Computed values

Calculations on tetragonal ordered CuGeS₀.₅Se₁.₅ (space group I4/mmm, no. 139) (external pressure of 4 GPa) with PBEsol yield an optical reflectivity at a wavelength of 589 nm of 57.91 %, a n at 589 nm of 3.172, an imaginary part of the refractive index at 589 nm of 3.569, a n at 193 nm of 1.275 and an imaginary part of the refractive index at 193 nm of 1.928.

With r2SCAN, we obtain for zeta′-Au₅Sn (+3% shear, axes [0001] and [11̄00]) an optical reflectivity at a wavelength of 589 nm of 72.11 %, a n at 589 nm of 1.710, an imaginary part of the refractive index at 589 nm of 4.146, a n at 193 nm of 1.491 and an imaginary part of the refractive index at 193 nm of 1.681.

Calculations on orthorhombic LaCu₄In (space group Cmmm, no. 65) with r2SCAN yield an optical reflectivity at a wavelength of 589 nm of 58.43 %, a n at 589 nm of 1.666, an imaginary part of the refractive index at 589 nm of 2.987, a n at 193 nm of 0.944 and an imaginary part of the refractive index at 193 nm of 1.921.

With HSE06+BSE, we obtain for tetragonal CuYS₂ (space group P4̄m2, no. 115) an optical reflectivity at a wavelength of 589 nm of 24.29 % and a n at 589 nm of 2.943.